crystal; system; theory; remark; result
hydroxylated monoclinic ZrO2(-111), with 4.5 bridging OH per nm², carrying the product of O-H* + RuO4 → O-RuO3(OH)*; reaction RuO3(OH)* + H2 → RuHO3* + H2O, in-plane cell area 1.33 nm², pressure of the gas 10 Pa; transition-state theory on optB88-vdW//r²SCAN+rVV10; "not checked against measurements; with estimated vibrations"; "log10 of the site-normalised net rate (s⁻¹) at 150 °C, parallel reactions not considered -9.6; log10 of the site-normalised net rate (s⁻¹) at 250 °C, parallel reactions not considered -7.3; log10 of the site-normalised net rate (s⁻¹) at 350 °C, parallel reactions not considered -5.6; log10 of the site-normalised net rate (s⁻¹) at 450 °C, parallel reactions not considered -4.5"
amorphous Al2O3 with 7.2 OH per nm²; "reaction Mo(cht)(CO)3 → Mo(cht)(CO)2* + CO (Mo(cht)(CO)3 = tricarbonyl(cycloheptatriene)molybdenum) at a full inhibitor layer of aniline (bound by aniline + OH* → C6H6N* + H2O; 4.5 per nm²), less one molecule per cell,, 1.11 nm² cell, gas at 10 Pa"; transition-state theory on r²SCAN+rVV10; "not checked against measurements; from a constrained structure, not a true saddle; one patch of a glass that a learned potential made; the final products' energy is unknown; the slab has a lower form; with estimated vibrations"; "log10 of the site-normalised net rate (s⁻¹) at 150 °C, parallel reactions not considered -50.1; log10 of the site-normalised net rate (s⁻¹) at 250 °C, parallel reactions not considered -40.9; log10 of the site-normalised net rate (s⁻¹) at 350 °C, parallel reactions not considered -34.7"
clean (0001) facet of Ru; "reaction HfCpCl3 → C5H4Cl3Hf* + H* (by C-H scission; HfCpCl3 = trichloro(cyclopentadienyl)hafnium) at a full inhibitor layer of aniline (bound by aniline → C6H6N* + ½ H2; 1.9 per nm²), in-plane cell area 1.57 nm², pressure of the gas 10 Pa"; transition-state theory on optB88-vdW//r²SCAN+rVV10; "not checked against measurements; assumes that the H is carried off; with estimated vibrations"; "log10 of the site-normalised net rate (s⁻¹) at 150 °C, parallel reactions not considered -0.3; log10 of the site-normalised net rate (s⁻¹) at 250 °C, parallel reactions not considered 2.3; log10 of the site-normalised net rate (s⁻¹) at 350 °C, parallel reactions not considered 3.8"
clean (110) facet of Mo; reaction imidazole → N2C3H3* + H* (by N-H scission), in-plane cell area 1.12 nm², pressure of the gas 10 Pa; transition-state theory on rev-vdW-DF2//r²SCAN+rVV10; "this method missed its lab check on sticking probabilities; with estimated vibrations"; "log10 of the site-normalised net rate (s⁻¹) at 150 °C, parallel reactions not considered 3.8; log10 of the site-normalised net rate (s⁻¹) at 250 °C, parallel reactions not considered 4.4; log10 of the site-normalised net rate (s⁻¹) at 350 °C, parallel reactions not considered 4.4; log10 of the site-normalised net rate (s⁻¹) at 450 °C, parallel reactions not considered 4.4"
bare TiN(100); "reaction Ru(EtCp)2 → C14H17Ru* + H* (by C-H scission, on the surface's metal atoms; Ru(EtCp)2 = bis(ethylcyclopentadienyl)ruthenium) at a full inhibitor layer of 1,3-dimethylimidazol-2-ylidene (bound by IMe → C5H7N2* + ½ H2; 3.4 per nm²), 1.78 nm² cell, gas at 10 Pa"; transition-state theory on r²SCAN+rVV10; "not checked against measurements; assumes that the H is carried off; its electronic state is in doubt; other bonds change too; with estimated vibrations"; "log10 of the site-normalised net rate (s⁻¹) at 150 °C, parallel reactions not considered -14.5; log10 of the site-normalised net rate (s⁻¹) at 250 °C, parallel reactions not considered -11.9; log10 of the site-normalised net rate (s⁻¹) at 350 °C, parallel reactions not considered -10.1"
non-crystalline HfO2 with 6.7 surface OH groups per square nanometer; reaction benzaldehyde → benzaldehyde* (bound by its C and its O), in-plane cell area 1.19 nm², pressure of the gas 10 Pa; transition-state theory on HSE06-D3(BJ)//r²SCAN+rVV10; "r2SCAN+rVV10 missed its lab check on sticking probabilities; one patch of a glass that a learned potential made; the product can fall back, so it assumes a further step that takes 1 s"; "log10 of the site-normalised net rate (s⁻¹) at 150 °C, parallel reactions not considered -6.0; log10 of the site-normalised net rate (s⁻¹) at 250 °C, parallel reactions not considered -5.9; log10 of the site-normalised net rate (s⁻¹) at 350 °C, parallel reactions not considered -7.3; log10 of the site-normalised net rate (s⁻¹) at 450 °C, parallel reactions not considered -8.3"
clean (111) facet of Cu; "reaction Ru(EtCp)2 → C14H17Ru* + H* (by C-H scission; Ru(EtCp)2 = bis(ethylcyclopentadienyl)ruthenium) at a full inhibitor layer of diethyl sulfide (bound by Et2S → C4H9S* + ½ H2; 2.7 per nm²), less one molecule per cell,, in-plane cell area 1.48 nm², pressure of the gas 10 Pa"; transition-state theory on r²SCAN+rVV10; "not checked against measurements; assumes that the H is carried off; the inhibitors move aside, over an unknown barrier; with estimated vibrations"; "log10 of the site-normalised net rate (s⁻¹) at 150 °C, parallel reactions not considered -2.2; log10 of the site-normalised net rate (s⁻¹) at 250 °C, parallel reactions not considered -1.9; log10 of the site-normalised net rate (s⁻¹) at 350 °C, parallel reactions not considered -1.6"
amorphous Si3N4 with surface densities of 4.3 NH2 and 4.3 NH per nm²; "reaction N-H* + MoO2Cl2 → N-MoO2Cl* + HCl at a full inhibitor layer of trichloro(propyl)silane (bound by Si(nPr)Cl3 + H* → SiC3H7Cl2* + HCl; 2.6 per nm²), less one molecule per cell,, in-plane cell area 1.16 nm², pressure of the gas 10 Pa"; transition-state theory on HSE06-D3(BJ)//r²SCAN+rVV10; "not checked against measurements; from a constrained structure, not a true saddle; its edge-sharing tetrahedra may be unusually reactive; one patch of a glass that a learned potential made; the slab has a lower form; with estimated vibrations"; "log10 of the site-normalised net rate (s⁻¹) at 250 °C, parallel reactions not considered -2.3; log10 of the site-normalised net rate (s⁻¹) at 400 °C, parallel reactions not considered -1.9; log10 of the site-normalised net rate (s⁻¹) at 550 °C, parallel reactions not considered -1.5"
non-crystalline SiO2 with 4.1 surface OH groups per square nanometer; "reaction O-[C5H13O2Si]* + MoCl5 → O-MoCl4* + [C5H13O2Si]Cl at a full inhibitor layer of trimethoxy(propyl)silane (bound by Si(nPr)(OMe)3 + H* → SiC5H13O2* + CH4O; 2.8 per nm²), less one molecule per cell,, in-plane cell area 1.45 nm², pressure of the gas 10 Pa"; transition-state theory on rev-vdW-DF2//r²SCAN+rVV10; "not checked against measurements; one patch of a glass that a learned potential made; the slab has a lower form; with estimated vibrations"; "log10 of the site-normalised net rate (s⁻¹) at 250 °C, parallel reactions not considered -14.7; log10 of the site-normalised net rate (s⁻¹) at 400 °C, parallel reactions not considered -11.6; log10 of the site-normalised net rate (s⁻¹) at 550 °C, parallel reactions not considered -9.7"
non-crystalline Ta2O5 with 4.7 surface OH groups per square nanometer; "reaction Ru(tmm)(CO)3 → Ru(tmm)(CO)2* + CO (Ru(tmm)(CO)3 = tricarbonyl(trimethylenemethane)ruthenium) at a full inhibitor layer of bis(dimethylamino)dimethylsilane (bound by SiMe2(NMe2)2 + H* → SiC4H12N* + C2H7N; 3.1 per nm²), less one molecule per cell,, in-plane cell area 1.27 nm², pressure of the gas 10 Pa"; transition-state theory on ωB97M-V//r²SCAN+rVV10; "not checked against measurements; one patch of a glass that a learned potential made; other bonds change too; the slab has a lower form; with estimated vibrations"; "log10 of the site-normalised net rate (s⁻¹) at 150 °C, parallel reactions not considered -13.9; log10 of the site-normalised net rate (s⁻¹) at 250 °C, parallel reactions not considered -11.5; log10 of the site-normalised net rate (s⁻¹) at 350 °C, parallel reactions not considered -9.7"
clean (110) facet of W; reaction Mo(MeCp)(CO)2(NO) → O* + C8H7MoNO2* (Mo(MeCp)(CO)2(NO) = dicarbonyl(methylcyclopentadienyl)(nitrosyl)molybdenum), in-plane cell area 1.13 nm², pressure of the gas 10 Pa; transition-state theory on rev-vdW-DF2//r²SCAN+rVV10; "this method missed its lab check on sticking probabilities; an upper limit; no saddle was found; the adsorbed molecule has a nearly broken bond"; "log10 of the site-normalised net rate (s⁻¹) at 150 °C, parallel reactions not considered 4.2; log10 of the site-normalised net rate (s⁻¹) at 250 °C, parallel reactions not considered 4.2; log10 of the site-normalised net rate (s⁻¹) at 350 °C, parallel reactions not considered 4.1; log10 of the site-normalised net rate (s⁻¹) at 450 °C, parallel reactions not considered 4.1"
a-MoO3 with 4.1 OH/nm² (Mo native oxide model); reaction Ru(C6H6)(chd) → Ru(C6H6)* + chd (Ru(C6H6)(chd) = (benzene)(1,3-cyclohexadiene)ruthenium), in-plane cell area 1.46 nm², pressure of the gas 10 Pa; transition-state theory on r²SCAN+rVV10; "this method missed its lab check on sticking probabilities; a lower path may exist; an upper limit; from a constrained structure, not a true saddle; one patch of a glass that a learned potential made; with estimated vibrations"; "log10 of the site-normalised net rate (s⁻¹) at 150 °C, parallel reactions not considered -10.9; log10 of the site-normalised net rate (s⁻¹) at 250 °C, parallel reactions not considered -6.4; log10 of the site-normalised net rate (s⁻¹) at 350 °C, parallel reactions not considered -4.2; log10 of the site-normalised net rate (s⁻¹) at 450 °C, parallel reactions not considered -3.7"
H/Si(110) (1 H on each first-layer Si); reaction Si-H* + BCl3 → Si-Cl* + BHCl2, in-plane cell area 1.25 nm², pressure of the gas 10 Pa; transition-state theory on ωB97M-V//r²SCAN+rVV10; r2SCAN+rVV10 missed its lab check on sticking probabilities; "log10 of the site-normalised net rate (s⁻¹) at 150 °C, parallel reactions not considered -9.8; log10 of the site-normalised net rate (s⁻¹) at 250 °C, parallel reactions not considered -7.9; log10 of the site-normalised net rate (s⁻¹) at 350 °C, parallel reactions not considered -6.5; log10 of the site-normalised net rate (s⁻¹) at 450 °C, parallel reactions not considered -5.6"
clean (111) facet of Pt; "reaction MoO2Cl2 → MoO2Cl* + Cl* at a full inhibitor layer of 3-hexyne (bound by hexyne → C6H9* + ½ H2; 3.0 per nm²), less one molecule per cell,, in-plane cell area 1.67 nm², pressure of the gas 10 Pa"; transition-state theory on r²SCAN+rVV10; "not checked against measurements; from a constrained structure, not a true saddle; the product can fall back, so it assumes a further step that takes 1 s; with estimated vibrations"; "log10 of the site-normalised net rate (s⁻¹) at 250 °C, parallel reactions not considered 0.4; log10 of the site-normalised net rate (s⁻¹) at 400 °C, parallel reactions not considered -1.8; log10 of the site-normalised net rate (s⁻¹) at 550 °C, parallel reactions not considered -3.8"
amorphous WO3 with 4.1 OH per nm² (a model of tungsten's native oxide); "reaction O-[C5H13O2Si]* + Hf(NMe2)4 → O-Hf(NMe2)3* + [C5H13O2Si]NMe2 (Hf(NMe2)4 = tetrakis(dimethylamido)hafnium) at a full inhibitor layer of trimethoxy(propyl)silane (bound by Si(nPr)(OMe)3 + H* → SiC5H13O2* + CH4O; 2.0 per nm²), 1.46 nm² cell, gas at 10 Pa"; transition-state theory on rev-vdW-DF2//r²SCAN+rVV10; "not checked against measurements; from a constrained structure, not a true saddle; its electronic state is in doubt; one patch of a glass that a learned potential made; with estimated vibrations"; "log10 of the site-normalised net rate (s⁻¹) at 150 °C, parallel reactions not considered -31.7; log10 of the site-normalised net rate (s⁻¹) at 250 °C, parallel reactions not considered -26.7; log10 of the site-normalised net rate (s⁻¹) at 350 °C, parallel reactions not considered -23.3"
model Ru native oxide: disordered RuO2 overlayer on Ru(0001), 3.8 OH per nm²; "reaction HfCl4 → HfCl3* + Cl* at a full inhibitor layer of bis(dimethylamino)dimethylsilane (bound by SiMe2(NMe2)2 + H* → SiC4H12N* + C2H7N; 1.9 per nm²), in-plane cell area 1.57 nm², pressure of the gas 10 Pa"; transition-state theory on r²SCAN+rVV10; "not checked against measurements; one patch of a glass that a learned potential made; the product can fall back, so it assumes a further step that takes 1 s; with estimated vibrations"; "log10 of the site-normalised net rate (s⁻¹) at 150 °C, parallel reactions not considered 4.2; log10 of the site-normalised net rate (s⁻¹) at 250 °C, parallel reactions not considered 3.1; log10 of the site-normalised net rate (s⁻¹) at 350 °C, parallel reactions not considered 0.3"
amorphous Si2N2O with 1.7 NH2, 3.4 OH and 3.4 NH per nm²; reaction N-H* + HfCl4 → N-HfCl3* + HCl, 1.18 nm² cell, gas at 10 Pa; transition-state theory on r²SCAN+rVV10; "this method missed its lab check on sticking probabilities; a lower path may exist; includes a surface proton's move; its edge-sharing tetrahedra may be unusually reactive; one patch of a glass that a learned potential made; the slab has a lower form; with estimated vibrations"; "log10 of the site-normalised net rate (s⁻¹) at 150 °C, parallel reactions not considered -6.2; log10 of the site-normalised net rate (s⁻¹) at 250 °C, parallel reactions not considered -2.6; log10 of the site-normalised net rate (s⁻¹) at 350 °C, parallel reactions not considered -0.4; log10 of the site-normalised net rate (s⁻¹) at 450 °C, parallel reactions not considered 0.0"
Cu2O(100) with bridging OH at an areal density of 5.6/nm², standing in for copper's native oxide; "reaction CoCp2 → C10H9Co* + H* (by C-H scission; CoCp2 = bis(cyclopentadienyl)cobalt), in-plane cell area 1.43 nm², pressure of the gas 10 Pa"; transition-state theory on optB88-vdW//r²SCAN+rVV10; "r2SCAN+rVV10 missed its lab check on sticking probabilities; a by-product's leaving isn't counted; a higher saddle may lie on the way; the product can fall back, so it assumes a further step that takes 1 s; with estimated vibrations"; "log10 of the site-normalised net rate (s⁻¹) at 150 °C, parallel reactions not considered -6.6; log10 of the site-normalised net rate (s⁻¹) at 250 °C, parallel reactions not considered -6.5; log10 of the site-normalised net rate (s⁻¹) at 350 °C, parallel reactions not considered -7.6; log10 of the site-normalised net rate (s⁻¹) at 450 °C, parallel reactions not considered -8.5"